Computed values

- cubic mercury telluride (space group #216), at 4 GPa: DFT-PBEsol speed of sound (longitudinal, polycrystalline) 3.027 km/s, polycrystalline transverse sound velocity 1.200 km/s, Debye temperature derived from elastic moduli 127.5 K; vs experiment: HgTe (F-43m) at ambient pressure: longitudinal speed of sound 2.76 km/s (298 K); HgTe (cubic, F-43m) at ambient pressure: Debye temperature 143 K
- Cd1 In4 O8 Zn1 (space group #216): PET-OMAD-S (machine-learned potential) speed of sound (longitudinal, polycrystalline) 5.508 km/s, polycrystalline transverse sound velocity 2.641 km/s, Debye temperature derived from elastic moduli 372.7 K
- NbV3C4 (space group Pm-3m): PET-OMAD-S (machine-learned potential) speed of sound (longitudinal, polycrystalline) 9.020 km/s, polycrystalline transverse sound velocity 5.152 km/s, Debye temperature derived from elastic moduli 807.7 K
- TaWNb8 (space group P-1): DFT-r2SCAN speed of sound (longitudinal, polycrystalline) 4.795 km/s, polycrystalline transverse sound velocity 1.899 km/s, Debye temperature derived from elastic moduli 245.5 K
- Mo1 Nb1 (space group #12): DFT-PBEsol speed of sound (longitudinal, polycrystalline) 5.993 km/s, polycrystalline transverse sound velocity 2.985 km/s, Debye temperature derived from elastic moduli 393.2 K; vs experiment: Nb0.5Mo0.5 (alloy, bcc, Im-3m): Debye temperature 380 K (calorimetric)
- GaAl3AsP2Sb (space group Amm2): MACE-MPA-0 (machine-learned potential) speed of sound (longitudinal, polycrystalline) 5.883 km/s, polycrystalline transverse sound velocity 3.189 km/s, Debye temperature derived from elastic moduli 370.4 K
- As1 Ru1 Ta1 (space group #216): PET-OMat-S (machine-learned potential) speed of sound (longitudinal, polycrystalline) 4.661 km/s, polycrystalline transverse sound velocity 2.049 km/s, Debye temperature derived from elastic moduli 263.8 K
- InGaAlAs3 (space group Cm): DFT-PBEsol speed of sound (longitudinal, polycrystalline) 4.772 km/s, polycrystalline transverse sound velocity 2.680 km/s, Debye temperature derived from elastic moduli 306.1 K
- FePd2Cu (space group P4/mmm): optPBE-vdW speed of sound (longitudinal, polycrystalline) 4.742 km/s, polycrystalline transverse sound velocity 2.314 km/s, Debye temperature derived from elastic moduli 321.4 K
- In1 Si1 Ti1 (space group #63): DFT-PBEsol speed of sound (longitudinal, polycrystalline) 5.399 km/s, polycrystalline transverse sound velocity 2.953 km/s, Debye temperature derived from elastic moduli 381.0 K
- Co2 Mo1 (space group #227): EAM (force field) speed of sound (longitudinal, polycrystalline) 5.451 km/s, polycrystalline transverse sound velocity 2.779 km/s, Debye temperature derived from elastic moduli 393.9 K
- F6 Hg1 Na1 Rb2 (space group #225): DFT-PBEsol speed of sound (longitudinal, polycrystalline) 3.138 km/s, polycrystalline transverse sound velocity 1.279 km/s, Debye temperature derived from elastic moduli 167.6 K